Compound; System; Functional; Remark; Electronic energy of the product complex relative to the separated reactants [kJ/mol]
reaction of HF and H3O⁺ with Ge(OH)3-GeH3 in water breaking the Ge-Ge bond (cluster model of Ge); associative route in 1 M pre-associated etchant with 3 extra explicit solvent waters; ωB97M-V/SMD//B3LYP-D4; this method missed its lab check; -46.4